Simulation summary

At the optB88-vdW//rev-vdW-DF2 level, the reaction TiCpCl2* → TiCpCl* + Cl* on Si/Ti-terminated C54-TiSi2(131) (axes a < b < c) (remark: this method puts whole depositions too far uphill) shows a surface reaction energy ΔE, each adsorbate in its own cell of -0.22 eV.
At the PBE0-D3(BJ)//ωB97X-D3(BJ) level, the gas-phase abstraction Ir(MeCp)(chd) + F → Ir(cyclo[C(CH2)CHCHCHCH])(chd) + HF (chd: 1,3-cyclohexadiene) (remark: the same calculation in ωB97M-V missed its lab check on transition metals' reaction enthalpies) shows a molar reaction enthalpy ΔrH at T = 298 K of -177.2 kJ mol⁻¹.
At the r²SCAN molecular dynamics level, one impact of a neutral 15 eV Ar atom on uncovered amorphous InGaZnO4 surface (target at 0 K, bombarded at normal incidence, line of incidence 0.86 Å from O (2.0 Å below the surface) and 1.02 Å from Zn (2.0 Å below), depth zero at the highest host atom, negative on the vacuum side) (remark: one trajectory, not a mean; a learned potential made the glass) shows a projectile depth after 64.7 fs of 0.44 Å, a projectile depth after 82.7 fs of -0.21 Å, a projectile depth after 100.7 fs of -0.90 Å, a projectile depth after 118.7 fs of -1.59 Å and a projectile depth after 136.7 fs of -2.28 Å.
According to CCSD(T)//ωB97X-D3(BJ), gaseous NiCl2 (name: nickel dichloride) (remark: not checked against measurements; this method's vertical and adiabatic electronic energies are in an impossible order, so at least one is poor) has a vertical IE of 11.46 eV.
According to r²SCAN+rVV10 on r²SCAN geometries, cleavage through a sheet of Cu on Ru sites in the (0001) plane of Ru (P63/mmc) (7.9 Cu per nm² or 1 per 2 primitive cells of the plane, neutral cell, cut between atomic planes 2.13 Å apart) (remark: not checked against measurements; r2SCAN probably overstates the clean faces' magnetism) has a change in the work of rigid separation from the pure host value, per copper atom of -0.92 eV, an ideal cleavage strength (rigid separation, estimated at the opening where the r2SCAN stress peaks) of 35.2 GPa and a relative change in peak traction compared with the pure crystal, estimated at the r2SCAN peak opening of -16.3 %.
According to DD-r²SCAN + one-dimensional multiphonon theory with HSE06 coupling, Co_Al in alpha-aluminum(III) oxide (R-3c) (M_tot = 1 μ_B at q = +1, M_tot = 0 μ_B at q = 0) (remark: a lower electronic state was found; such values missed their lab check badly, and real capture can be far faster) has a σp (direct multiphonon, 300 K, q = 0) of 7.7e-17 cm².
According to HSE06 on r²SCAN geometries, CdTe (F-43m) with Br on 3.12% of the Te sites (4.5×10²⁰ cm⁻³) (periodic array of neutral dopants, at the undoped r2SCAN+rVV10 lattice, no spin-orbit coupling) (remark: not checked against measurements) has a scattering potential of the dopant for conduction electrons (product of cell volume and r.m.s. matrix element, wave vector change 0.48 Å⁻¹, 1.21 eV from the band edge) of 96 eV Å³.
At the HSE06 level, V_C near the Al2O3/4H-SiC(0001) interface (SiC side of interface 1 between Si-face 4H-SiC(0001) and Al2O3, depth 1.4 Å, site with bonds to 4 Si) (remark: one site in one model; a metastable level; the defect moves or rebonds away from this site; not converged with the cell's size; this method missed its lab check) shows a defect level (+4/+3) above EV of 4H-SiC of 0.34 eV, an EC − E(+4/+3) for 4H-SiC of 2.80 eV, a +4/+3 trap level above the valence band edge of amorphous Al2O3 of 1.92 eV, a depth of the (+4/+3) defect level below the conduction band edge of amorphous Al2O3 of 3.51 eV, a defect level (+3/+2) above EV of 4H-SiC of 0.20 eV and an EC − E(+3/+2) for 4H-SiC of 2.93 eV.